Computed values

Sn3SiC4 (P-43m), P-42m order by vdW-DF-cx (remark: doubtful: it includes the strain energy of another functional's geometry) -> total-energy difference E − E(ordered P-43m) 0.001 meV/atom
Zn3HgTe4 (Amm2), Ima2 ordered phase by PW91 (remark: doubtful: it includes the strain energy of another functional's geometry) -> total-energy difference E − E(ordered P-43m) 4.264 meV/atom